Calculated properties

We ran r²SCAN+rVV10 on the ligand transfer F* + AlCl(CH3)2 → CH3* + AlFCl(CH3), which hands CH3 to a top Ti atom (originally bonded to 4 O and 2 F) on fluorinated anatase TiO2(101), with 10.3 F per nm² (1.16 nm² cell) and found that its length of the new C-Ti bond in the product is 2.05 Å.